[HSE06] Li2Rh2US6 in C2/m: theoretical bandgap energy = 1.8 eV
[HSE06] CoPd6Cu in P4/mmm: theoretical bandgap energy = 0.0 eV
[HSE06] calcium silver gallium nitride Ca₂AgGaN in P2₁/m: theoretical bandgap energy = 0.0 eV
[HSE06] lithium radium phosphide Li₂RaP₂ in I4/mmm: theoretical bandgap energy = 0.9 eV
[HSE06] silver hafnium fluoride Ag₂HfF₆ in P4₂/mnm: theoretical bandgap energy = 4.3 eV
[HSE06] barium palladium zinc antimonide Ba₂Pd₃ZnSb₄ in P-4m2: theoretical bandgap energy = 0.0 eV
[GW (G0W0@HSE06)] InN in F-43m: theoretical bandgap energy = 0.6 eV [experimental value: band gap = 0.61 eV (zincblende, direct)]
[r2SCAN] gadolinium titanate in Cmc2₁: theoretical bandgap energy = 3.5 eV [experimental value: Gd2Ti2O7 (cubic pyrochlore, Fd-3m): band gap = 3.5 eV]
[r2SCAN] barium iron carbide BaFe₂C₂ in I4/mmm: theoretical bandgap energy = 0.0 eV
[HSE06] ordered NaBr₀.₂Cl₀.₈ in R-3m: theoretical bandgap energy = 5.5 eV
[HSE06] CaZnP₂O₇ in P2₁/c: theoretical bandgap energy = 6.7 eV
[r2SCAN+U+rVV10] rubidium mercury manganese chloride RbHg₂MnCl₈ in P-1: theoretical bandgap energy = 1.1 eV